Simulation summary

formula; case; theory; remark; vertical (0 → -1) level relative to the valence band maximum of 4H-SiC [eV]; E_rel (q: 0 → -1, after the vertical transition) [eV]; configuration-coordinate difference ΔQ between the 0 and -1 charge states [amu^½ Å]
Al on Si's site near the interface of SiO2 on the polar faces of 4H-SiC; 5.9 Å into the 4H-SiC from interface 1, the Si face, (0001), of 4H-SiC against SiO2, at a site bonded to 4 C; HSE; "one site in one model; this method missed its lab check"; 1.19; 0.63; 1.5